Compound, System, Method, Remark, Quadrupole coupling C_Q of ¹¹⁵In [MHz], Field-gradient asymmetry η
"InGaZnO4 (amorphous, quench rate = 3 K/ps)", "In atom (with a share of the trapped electrons; neighbours O at 2.17, 2.18, 2.32, 2.37 and 2.44 Å; nearest metal Zn at 2.65 Å; 1.87 Å from the defect) at an O vacancy (charge 0; the missing O was bonded to 2 In, 1 Ga and 1 Zn; nearest metals Zn at 1.5 Å, In at 1.9 Å, Ga at 2.1 Å, In at 3.0 Å and Ga at 3.6 Å)", LAK on r²SCAN geometries, "such values missed their lab check, which had only other elements; a learned potential made the glass; includes a lasting rearrangement of the glass", -249, 0.60